Computed values

Rb3Ta(O2)4 (I-42m, tetragonal) by r2SCAN meta-GGA (remark: signs depend on the cell's orientation) → SHG tensor component d14 -0.64 pm/V
Ti2Pt2InSb (I-42d, tetragonal) by r2SCAN meta-GGA → mean on-site force constant Φii of Ti 148 N/m, mean on-site force constant Φii of Pt 196 N/m, mean on-site force constant Φii of In 164 N/m, mean on-site force constant Φii of Sb 192 N/m
orthorhombic LaS2 by HSE06+SOC → intrinsic S at 900 K -234 μV/K
CdZnSi2P4 (I-4, tetragonal) by r2SCAN meta-GGA → elastic stiffness constant C11 136 GPa, elastic stiffness constant C12 60.3 GPa, elastic stiffness constant C13 67.6 GPa, elastic stiffness constant C33 128 GPa, elastic stiffness constant C44 65.9 GPa, elastic stiffness constant C66 63.1 GPa
triclinic bikitaite (LiAlSi2O6·H2O) by r2SCAN meta-GGA → position of the strongest Raman peak 3449 cm⁻¹, area fraction of the most intense Raman line in per cent 21, Raman efficiency of the strongest peak 18 ×10⁻⁹ per cm per sr, differential Raman cross section per unit volume summed over all lines 86 ×10⁻⁹ per cm per sr, orientationally averaged clamped-ion permittivity 2.31
SrRuO3 (P21/m) by r2SCAN meta-GGA → enthalpy of formation -2.0 eV atom⁻¹
Na2MgPb (P63/mmc) by HSE06+SOC → undoped electrical conductivity over relaxation time along the a axis at 300 K 23 ×10¹⁸ per Ω m s, undoped electrical conductivity over relaxation time along the a axis at 600 K 25 ×10¹⁸ per Ω m s, undoped electrical conductivity over relaxation time along the a axis at 900 K 28 ×10¹⁸ per Ω m s, σc/τ (undoped, 300 K) 5.0 ×10¹⁸ per Ω m s, σc/τ (undoped, 600 K) 6.2 ×10¹⁸ per Ω m s, σc/τ (undoped, 900 K) 8.6 ×10¹⁸ per Ω m s
Mg2GaO2(BO3) (Pbam, orthorhombic) by r2SCAN meta-GGA (remark: without LO-TO splitting) → highest optical phonon frequency at Γ 1376 cm⁻¹